Simulation summary

Experiment gives Fe2O3 (γ) a saturation moment per atom of 0.46 μB. ferric oxide (Pnma, orthorhombic) was studied in r2SCAN+U, where its net moment equals 0.00 μB/atom. Within r²SCAN, CePt₄Cd (F4̄3m, cubic) is found to have a net moment of 0.07 μB/atom. Experimentally, Gd2Ni7 (phase not stated) has a saturation moment per atom of 1.406 μB (probably not fully saturated). Within r²SCAN, Gd2Ni7 (R-3m) is found to have a net moment of 1.39 μB/atom. CrSbS (P213) was studied in r²SCAN, where its net moment equals 1.00 μB/atom. Within r²SCAN, Sm2O3 (R-3c) (remark: 4f moments left out) is found to have a net moment of 0.00 μB/atom. Within r2SCAN+U, LiV₄OF₇ (P4mm, tetragonal) is found to have a net moment of 0.00 μB/atom. Within r2SCAN+rVV10, ordered K₀.₅Na₀.₅VN₂ (I4̄, tetragonal) is found to have a net moment of 0.00 μB/atom. Within r²SCAN, Chevrel-phase GdMo₆S₈ (remark: the magnetic order is undecided) is found to have a net moment of 0.00 μB/atom. RuSeS (Pca2₁, orthorhombic) was studied in r²SCAN, where its net moment equals 0.00 μB/atom. Zr5GaSn3 (P63/mcm) was studied in r²SCAN, where its net moment equals 0.00 μB/atom. LaYCo6Ni4 (P6/mmm) was studied in r²SCAN, where its net moment equals 0.94 μB/atom. RuTa₃S₆ (P6₃22, hexagonal) was studied in r²SCAN, where its net moment equals 0.00 μB/atom. arsenic triiodide (R3̄, rhombohedral) was studied in r2SCAN+rVV10, where its net moment equals 0.00 μB/atom. Within r²SCAN, LiAg₃Bi₂O₆ (C2, monoclinic) is found to have a net moment of 0.00 μB/atom. Within r2SCAN+U, Ba₂NiTeO₆ (P3̄m1, trigonal) is found to have a net moment of 0.20 μB/atom. Rb2CoCl4 (Pnma) was studied in r2SCAN+U+rVV10, where its net moment equals 0.00 μB/atom. Na₂CuAuBr₆ (P1, triclinic) was studied in r2SCAN+rVV10, where its net moment equals 0.00 μB/atom. Within r²SCAN, ordered LiTa₀.₅Nb₀.₅O₂ (I4̄m2, tetragonal) is found to have a net moment of 0.00 μB/atom. Within r2SCAN+rVV10, lead(II) oxide (Ibam, orthorhombic) is found to have a net moment of 0.00 μB/atom. Within r²SCAN, Na5Mn24O48 (P4/m) is found to have a net moment of 0.00 μB/atom. Within r²SCAN, LiFeO2 (P41212) is found to have a net moment of 0.00 μB/atom. Tl₂Cd₃Se₄ (P4̄m2, tetragonal) was studied in r2SCAN+rVV10, where its net moment equals 0.00 μB/atom. Ca₂MnRuGe₂ (P4̄m2, tetragonal) was studied in r²SCAN, where its net moment equals 0.00 μB/atom. GdIr2Ge2 (I4/mmm) was studied in r²SCAN, where its net moment equals 0.00 μB/atom.